Computed values

r²SCAN gives monoclinic Ge₃Si in P2₁/m ((001) biaxial strain, ε = -1%) a lattice constant a of 6.460 Å, a lattice constant b of 3.913 Å, a lattice constant c of 6.863 Å, a density of 4.709 g/cm³, a mean distance to the nearest neighbour of 2.398 Å and a shortest distance from Si to its first shell of neighbours of 2.368 Å.
r2SCAN+D3(BJ) gives In3B3N4P2 in Amm2 (at 15 GPa) a lattice constant a of 4.796 Å, a lattice constant b of 2.805 Å, a lattice constant c of 21.99 Å, a density of 5.555 g/cm³, a mean distance to the nearest neighbour of 1.701 Å and a shortest distance from N to its first shell of neighbours of 1.364 Å.